According to vdW-DF2, Ca3LaS4 (Cmmm) has an average DOS within approximately ±0.2 eV of the Fermi level of 0.271 states/eV per atom.

At the SCAN level, Hf<sub>2</sub>Si<sub>3</sub>N<sub>5</sub> (I4/mmm) shows an average DOS within approximately ±0.2 eV of the Fermi level of 0.179 states/eV per atom.